Task: estimate the HSE06 result for Cd3ZnSe3Te (space group Pm) (-1.6% biaxial strain in the (010) plane) (remark: without LO-TO splitting).
Answer: top optical phonon 213 cm-1